First-principles data

## a-In-Zn-O (cation ratio In:Zn = 1:1), O atom (bonded to 2 In and 2 Zn at 1.97 to 2.36 Å), quenched structure 6, no defects
r2SCAN with semicore states results
remark: such values missed their lab check; a learned potential made the glass
¹⁷O quadrupolar coupling constant C_Q: 2.78 MHz

## a-In-Ga-O (cation ratio In:Ga = 1:1), O atom (bonded to 1 In and 2 Ga; 3.66 Å from the defect) at interstitial H (charge -1; as H on metal; nearest metals Ga at 1.7 Å, In at 1.9 Å, Ga at 2.9 Å, Ga at 3.0 Å and In at 3.5 Å)
HSE06 on r2SCAN geometries results
remark: such values missed their lab check; a learned potential made the glass; usually not the lowest form at this charge
¹⁷O quadrupolar coupling constant C_Q: 5.29 MHz

## a-Ga-Zn-O (cation ratio Ga:Zn = 2:1), O atom (bonded to 2 Ga and 1 Zn at 1.80 to 1.99 Å), quenched structure 6, no defects
LAK on r2SCAN geometries results
remark: such values missed their lab check; a learned potential made the glass
¹⁷O quadrupolar coupling constant C_Q: 4.42 MHz

## amorphous In-Ga-Zn oxide (In:Ga:Zn = 2:3:1), O atom (bonded to 1 In, 1 Ga and 2 Zn; to 1 Ga and 2 Zn without the defect; 3.22 Å from the defect) at an O vacancy holding two H (charge +2; as one H on metal and a hydroxyl; the missing O was bonded to 2 In and 1 Ga; nearest metals Ga at 1.8 Å, In at 2.1 Å, In at 2.5 Å, Ga at 2.9 Å and Zn at 3.1 Å)
LAK on r2SCAN geometries results
remark: such values missed their lab check; a learned potential made the glass
¹⁷O quadrupolar coupling constant C_Q: 2.07 MHz

## In-Ga-Zn oxide (amorphous, 1:4:1 metal atomic ratio), O atom (bonded to 2 In, 1 Ga and 1 Zn at 1.92 to 2.27 Å), quenched structure 7, no defects
r2SCAN with semicore states results
remark: such values missed their lab check; a learned potential made the glass
¹⁷O quadrupolar coupling constant C_Q: -3.60 MHz

## In-Ga-Zn oxide (amorphous, 4:1:1 metal atomic ratio), O atom (of a hydroxyl; neighbours In at 2.04 Å (which has 6 O), In at 2.10 Å (6 O); H at 1.025 Å; 1.02 Å from the defect) at interstitial H (charge -1; as a hydroxyl; nearest metals Zn at 2.5 Å, In at 2.5 Å, In at 2.7 Å, In at 2.8 Å and In at 3.0 Å)
HSE06 on r2SCAN geometries results
remark: such values missed their lab check; a learned potential made the glass; metals trap two of the electrons, and in HSE06 such forms are almost never as stable as charge +1; includes a lasting rearrangement of the glass
¹⁷O quadrupolar coupling constant C_Q: 3.48 MHz
electric-field-gradient (EFG) asymmetry η: 0.56

## In-Ga-Zn oxide (amorphous, 3:2:1 metal atomic ratio), O atom (bonded to 1 In, 2 Ga and 1 Zn; 3.68 Å from the defect) at interstitial H (charge -1; as a hydroxyl; nearest metals Ga at 2.4 Å, In at 2.8 Å, Zn at 2.9 Å, Zn at 3.0 Å and Ga at 3.6 Å)
r²SCAN results
remark: such values missed their lab check; a learned potential made the glass; it may ionize in a larger cell; metals trap two of the electrons, and in HSE06 such forms are almost never as stable as charge +1; includes a lasting rearrangement of the glass
¹⁷O quadrupolar coupling constant C_Q: -2.85 MHz
electric-field-gradient (EFG) asymmetry η: 0.39

## a-In-Zn-O (cation ratio In:Zn = 5:1), O atom (bonded to 2 In and 1 Zn; 3.15 Å from the defect) at an O vacancy holding one H (charge +1; as H on metal; the missing O was bonded to 4 In; nearest metals In at 2.0 Å, In at 2.4 Å, In at 2.4 Å, In at 2.9 Å and In at 3.4 Å)
r²SCAN results
remark: such values missed their lab check; a learned potential made the glass
¹⁷O quadrupolar coupling constant C_Q: 5.26 MHz
electric-field-gradient (EFG) asymmetry η: 0.49